- Pt8Cr2V (Immm), (001) facet, 11.5 Å thin film: r2SCAN density of states within about 0.2 eV of the Fermi level 0.731 states/eV per atom, spin polarisation near the Fermi level 41.64 %, largest spin moment on one atom 3.388 μB
- SrPS4 (P-1), (001) facet, 14.9 Å thin film: HSE06 calculated band gap 3.64 eV
- ErNaCs2Cl6 (Fm-3m), La_Er defect, substituted fraction x = 1/4: SOGGA spin polarisation near the Fermi level -99.12 %, net spin moment of the cell 9 μB, largest spin moment on one atom 2.822 μB
- Zr3S2Se4 (C2/m), sheet, layer count 1: LDA ionization potential 5.98 eV
- half-Heusler RuZrSb: SG4 density of states within about 0.4 eV of the Fermi level 1.106 states/eV per atom
- RuNb2 (I4/mmm), (001) facet, 4.8 Å thin film: HSE06 (remark: doubtful: it includes the strain energy of another functional's geometry) surface energy 3.33 J/m2
- CsRbS2 (Imm2): PBEsol shear modulus (Hill average) 4.64 GPa, Young's modulus (Hill average) 12.60 GPa, Poisson's ratio (Hill average) 0.357, longitudinal speed of sound in a polycrystal 2.628 km/s, transverse speed of sound in a polycrystal 1.238 km/s, elastic Debye temperature 122.6 K
- CuTiZr (P4/nmm), vanadium dopant on a Ti site, substituted fraction x = 1/8: r2SCAN density of states within about 0.4 eV of the Fermi level 0.778 states/eV per atom
- HgTeSe2, Sb substituting for Se in a sheet, 1 in 24: r2SCAN (remark: doubtful) electron affinity 5.47 eV
- Pt4VSSe9 (P3m1), Te_Se defect (site 8 of 9), substituted fraction x = 1/27: r2SCAN+rVV10 (remark: doubtful: the cells may differ in a second way, such as a distortion that only some of them made, so their differences needn't come from the stated change) density of states within about 0.4 eV of the Fermi level 0.244 states/eV per atom, spin polarisation near the Fermi level 44.71 %, net spin moment of the cell 4.018 μB, largest spin moment on one atom 1.611 μB
- W2TiZrSi8 (C222), neutral V_Si defect (next to 5 Si, 2 Ti, 2 W and 1 Zr), periodic cell with 24 atoms: r2SCAN mean outward shift of the defect site's first shell of neighbours -0.039 Å, largest shift of a host atom 0.180 Å
- InGa3Se4 (Cm), sheet, 1 layer: HISS electron effective mass 0.18 m_e
- Mg2HgZnS4 (P3m1), neutral S vacancy (next to 1 Hg and 3 Zn), 32-atom cell: HSE06 calculated widest gap near the Fermi level 2.122 eV, calculated gap between filled and empty levels 2.122 eV
- Pd2Si (dipalladium silicide) (P31m), In_Si defect (site 2 of 2), substituted fraction x = 1/9: HSE06 density of states within about 0.4 eV of the Fermi level 0.202 states/eV per atom
- NiCoCaGe2 (I-4m2), (100) facet, 4.0 Å thin film: HSE06 magnetic moment 0.41 μB/atom
- ZnCd3Se3Te (Cm), (010) facet, 10.7 Å thin film: LDA (remark: doubtful: it includes the strain energy of another functional's geometry) surface energy 0.34 J/m2
- BaAg2SiS2Te2 (C2), (100) surface, 17.8 Å film: PET-OMat-S (machine-learned potential) (remark: doubtful: the cells may differ in a second way, such as a distortion that only some of them made, so their differences needn't come from the stated change) surface energy 0.12 J/m2
- Pb5S2Se3 (Immm): HSEsol calculated smallest direct gap 0.718 eV
- MgSnCoF6 (P312), (11-20) surface, 10.6 Å film: r2SCAN+rVV10 (remark: doubtful: it includes the strain energy of another functional's geometry) surface energy 0.52 J/m2
- CsVMo2O8, (10-10) film, about 15 Å thick: PBEsol largest spin moment on one atom 1.242 μB
- Zn2Rh3Sb (P-3m1), (11-20) facet, 6.5 Å thin film: WC density of states within about 0.2 eV of the Fermi level 0.611 states/eV per atom
- MgHgZnSe3 (P3m1), Tl substituting for Hg, 1 in 4: vdW-DF2 (remark: doubtful: the moment doesn't fit the electron count, so bands are partly filled on this k-mesh) calculated gap between filled and empty levels 0.000 eV
- CdPbSn2S4 (P4/mmm): BLYP density of states within about 0.4 eV of the Fermi level 0.151 states/eV per atom
- GaHfSc2 (P4/mmm), (110) facet, 4.5 Å thin film: HSE12s calculated band gap 0.00 eV